formula & space group & system & functional & remark & result \\
\hline
clean (110) surface of RuAl & - & surface Ru atom (bonded to 6 Al and 4 Ru, and to 2 Cl of the adsorbate; 0.2 Å above the adsorbate-free surface's top heavy atom) beside reacted SiCl4 (split into Cl2Si (on Ru) and 2 × Cl (on Al and Ru)), areal coverage of 1.00 per square nanometer & r2SCAN ΔSCF on r2SCAN+rVV10 geometries & its lab check passed, but had no case like this; its calibration, in a metal, may not carry over; other products may be lower & E_B(Ru 3d5/2) (E_F = 0, calibrated to one experimental line) 278.87 eV \\
non-crystalline In-Ga oxide of metal composition In:Ga = 1:1 & - & O atom (bonded to 3 In and 1 Ga; 2.88 Å from the defect) at an O vacancy holding one H (charge -1; as H on metal; the missing O was bonded to 3 In and 1 Ga; nearest metals Ga at 1.7 Å, In at 1.8 Å, In at 2.5 Å, Ga at 3.6 Å and Ga at 3.7 Å) & DFT (r2SCAN) & not checked against measurements; a learned potential made the glass; metals trap two of the electrons, and in HSE06 such forms are almost never as stable as charge +1; without the cell's charged background, about 0.2 eV higher per unit of positive charge; with the core hole its sign may differ & initial-state contribution to the O 1s binding energy shift from the average over O atoms in the defect-free film -0.32 eV; initial-state ΔBE(O 1s) vs. the same atom without the defect -0.13 eV \\
4H-SiC & P63mc & Li on Si's site, on the 2a site with 4 C neighbours at a mean 1.88 Å & DD-RSH-CAM & a charge may not be stable & (-2/-3) defect level above the top of the valence band 2.23 eV; (-2/-3) defect level below the bottom of the conduction band 1.11 eV \\
isolated neutral Mg–Xe atom pair & - & lowest-energy state found, with respect to the isolated atoms & scalar-relativistic ωB97M-V & not checked against measurements & E_int at R = 1.8 Å 9.609 eV; E_int at R = 2 Å 5.351 eV; E_int at R = 2.2 Å 3.102 eV; E_int at R = 2.4 Å 1.866 eV; E_int at R = 2.6 Å 1.147 eV; E_int at R = 2.8 Å 0.705 eV \\